Computed values

amorphous InGaZnO4 (cooled at 3 K/ps), In atom (bonded to 5 O at 2.06 to 2.26 Å) (the lower in coupling of 2 such), defect-free, quenched sample 1 | LAK on r2SCAN geometries (remark: such values missed their lab check, which had only other elements; a learned potential made the glass) | quadrupole coupling C_Q of ¹¹⁵In: 46 MHz